Calculations on a Si dangling bond (backed by three Si) near the interface of SiO2 on Si(001) (0.7 Å into the Si from interface 2, total charge +1, reaction: Si-H + H in a bond of the channel → bare Si + H2) with HISS (remark: one path at one site in one model; an end point may not be fully relaxed; the reactants have a lower arrangement; the same calculation in HSE06 missed its lab check) yield a reactant-state energy measured from the separated neutral dangling bond, H₂ in vacuum and a hole at the valence band maximum of silicon of -0.47 eV.
With r2SCAN meta-GGA, we obtain for a Si dangling bond (backed by three Si) near the interface of HfSiO4 on Si(001) (0.5 Å into the Si from interface 2, the lower (001) face of Si against HfSiO4, total charge +1, reaction: Si-H + H on an anion → bare Si + H2) (remark: one path at one site in one model; the H2 is bound to the site; the reactants have a lower arrangement; the same calculation in HSE06 missed its lab check) a reactant-state energy measured from the separated neutral dangling bond, H₂ in vacuum and a hole at the valence band maximum of silicon of -0.95 eV.
Calculations on a Si dangling bond (backed by two Si and one O) near the interface of Al2O3 on Si(001) (0.6 Å into the Si from interface 1, the upper (001) face of Si against Al2O3, total charge +1, reaction: Si-H + H on an anion → bare Si + H2) with HISS (remark: one path at one site in one model; the same calculation in HSE06 missed its lab check) yield a reactant-state energy measured from the separated neutral dangling bond, H₂ in vacuum and a hole at the valence band maximum of silicon of -1.90 eV and a transition-state energy E_TS referenced to an isolated neutral DB, H₂(g) and a hole at the silicon valence band edge of -0.53 eV.
With r2SCAN meta-GGA, we obtain for a Si dangling bond (backed by two Si and one O) near the interface of HfO2 on Si(001) (0.4 Å into the Si from interface 1, the upper (001) face of Si against HfO2, total charge +1, reaction: among the atoms of Si-H + H in a bond of the channel, a step that breaks Si-H, Si-O and Si-H and forms Si-Si, Si-H, O-H and Hf-O) (remark: one path at one site in one model; not checked against measurements) a reactant-state energy measured from the separated neutral dangling bond, H₂ in vacuum and a hole at the valence band maximum of silicon of -2.20 eV and an E_FS relative to isolated DB⁰ + H₂(g) + h⁺ at the Si VBM of -1.32 eV.